Calculated properties

## MgLu2TiO6 (11-20) [R-3], t_film = 5.4 Å
HSE results
E_surf: 1.1 J/m^2

## MgCo4Ga3 (11-20) [R-3m], t_film = 8.1 Å
HSE results
remark: doubtful: it includes the strain energy of another functional's geometry
E_surf: 2.1 J/m^2

## CoO (cobalt(II) oxide) [P6_3mc], (10-10) surface, t_film = 7.0 Å
PBEsol+SOC results
remark: not the ground state
E_surf: 0.5 J/m^2

## Ti2MoAu [P4/mmm], (110) surface, 11.3 Å film
GGA-PBEsol results
E_surf: 2.1 J/m^2